First-principles data

4H-SiC (P63mc) with Pb on 6.25% of the C sites (3.0×10²¹ cm⁻³), periodic array of neutral dopants, site beside 4 Si (hexagonal), at the undoped r2SCAN lattice, site symmetry 3m, no spin-orbit coupling | TASK on r2SCAN geometries (remark: not checked against measurements; the structure may be peculiar to so small a cell; another form is close in energy, and other methods may prefer it; the doped cell is a semimetal) | shift of the valence band edge on doping (aligned at the host's cores) -0.351 eV | spectral weight kept by the valence band edge 70 % | share of the valence band edge on Pb 0.4 %